{"formula": "amorphous InGaZnO_x (In/Ga/Zn molar ratio 2/3/1)", "case": "In atom (bonded to 5 O; to 6 O without the defect; 2.78 Å from the defect) at an O vacancy holding one H (charge -1; as H on metal; the missing O was bonded to 1 In, 2 Ga and 1 Zn; nearest metals Ga at 1.6 Å, Ga at 1.8 Å, Zn at 2.5 Å, In at 2.8 Å and Ga at 3.3 Å)", "xc": "r2SCAN meta-GGA", "remark": "such values missed their lab check, which had only other elements; a learned potential made the glass; metals trap two of the electrons, and in HSE06 such forms are almost never as stable as charge +1; the sign means little, as η is near 1", "quadrupole coupling C_Q of ¹¹⁵In [MHz]": 285, "field-gradient asymmetry η": 0.92}
{"formula": "monoclinic ZrO2", "sg": "P21/c", "case": "Bi(Zr), N↑ − N↓ equivalent to 0 μB at q = +1 and 1 μB at q = 0", "xc": "r2SCAN meta-GGA", "remark": "one charge is never the lowest (negative U); such values missed their lab check", "relaxation energy (charge +1, from the geometry of charge 0) [eV]": 0.89, "Huang Rhys factor (charge +1, from the geometry of charge 0)": 15, "effective phonon energy (charge +1, along the +1/0 configuration coordinate) [meV]": 54, "relaxation energy (charge 0, from the geometry of charge +1) [eV]": 0.99, "Huang Rhys factor (charge 0, from the geometry of charge +1)": 17, "effective phonon energy (charge 0, along the +1/0 configuration coordinate) [meV]": 52}
{"formula": "Hf0.5Zr0.5O2 (polar orthorhombic Pca2₁) doped with Zn on 3.12% of the cation sublattice and charge-balanced by vacancies on 1.56% of O sites", "case": "(111) growth plane, +2% biaxial strain, disorder represented by a single quasi-random Zr16Hf15ZnO63 supercell", "xc": "DFT-LDA", "remark": "not checked against measurements", "lattice constant a [Å]": 5.238, "lattice constant b [Å]": 5.039, "lattice constant c [Å]": 5.053}
{"formula": "Al2O3 on InGaZnO4 (both amorphous)", "case": "O vacancy with added H (charge +3; 3.4 Å into the amorphous Al2O3 from the interface; nearest its centre are H at 0.0 Å, O at 1.0 Å and O at 1.5 Å) in a stack", "xc": "PBEsol on HSE06 geometries", "remark": "atoms' shifts narrowly missed their lab check; one small model of the interface; includes a wider rearrangement of the stack; atoms move off their sites; the passivant doesn't stay bonded at the defect", "initial-state Al 2p binding-energy shift caused by the defect (one atom 2.7 Å from the defect's centre, the lower in value of 2 sorts there) [eV]": 0.14, "initial-state Al 2p binding-energy shift caused by the defect (one atom 2.7 Å from the defect's centre, the higher in value of 2 sorts there) [eV]": 0.89, "initial-state O 1s binding-energy shift caused by the defect (one atom 2.9 Å from the defect's centre, the lower in value of 2 sorts there) [eV]": 0.44, "initial-state O 1s binding-energy shift caused by the defect (one atom 2.9 Å from the defect's centre, the higher in value of 2 sorts there) [eV]": 1.13, "initial-state O 1s binding-energy shift caused by the defect (one atom 3.0 Å from the defect's centre) [eV]": 0.71, "initial-state O 1s binding-energy shift caused by the defect (one atom 3.1 Å from the defect's centre) [eV]": 0.48}
{"formula": "Nb4N3", "sg": "I4/mmm", "case": "dissolved Fe, rich limits set by the pure elements or spontaneous vacancies, ignoring other compounds", "xc": "r2SCAN meta-GGA", "remark": "not checked against measurements", "equilibrium activation energy of diffusion as an interstitial, from its most stable site (Nb-rich) [eV]": 4.65, "equilibrium activation energy of diffusion as an interstitial, from its most stable site (N-rich) [eV]": 6.28}
{"formula": "splitting of surface-bound MoOCl4 into adsorbed MoOCl3 and one chlorine adatom on the silicon-terminated (110) face of Mo3Si precovered with 5.2 iodine atoms per square nanometer", "case": "A = 1.35 nm²", "xc": "harmonic transition-state theory on r²SCAN+rVV10//rev-vdW-DF2", "remark": "the same calculation in rev-vdW-DF2 missed its lab check on clean surfaces' barriers; only an estimate, as no saddle converged; may be too fast, as any rise to the separated fragments isn't counted", "log10 of the forward rate constant in s⁻¹ (200 °C)": 7.4, "log10 of the forward rate constant in s⁻¹ (300 °C)": 8.3, "log10 of the forward rate constant in s⁻¹ (400 °C)": 8.9}
{"formula": "amorphous Zn2SiO4", "case": "reaction Zn-O + HF → Zn-F + H-O of one molecule with one Zn-O bond, at one 1.95 Å bond picked as typical, with the attacked Zn bonded to 4 O, and the leaving O to 1 Si and 2 Zn at angles of 109° and 135° to the bond", "xc": "rev-vdW-DF2 on r²SCAN+rVV10 geometries", "remark": "the same calculation in r2SCAN+rVV10 missed its lab check on reaction energies; a learned potential made the glass; other bonds change too; the search is unsure in glasses with a metal; the attacked bond doesn't fully break", "reaction energy (from the free gas and the empty glass, negative if favourable) [eV]": 0.55}
{"formula": "monoclinic ordered Sc0.125Al0.875N", "sg": "Cm", "case": "aluminum-site bismuth, alloy with ordered site occupancy, 2a crystallographic site with 4 adjacent nitrogen atoms, 1.91 Å away on average", "xc": "r²SCAN with HSE06 band edges", "remark": "such peaks were too low in GaN", "emission peak if radiative (electron capture at charge +1) [eV]": 2.40}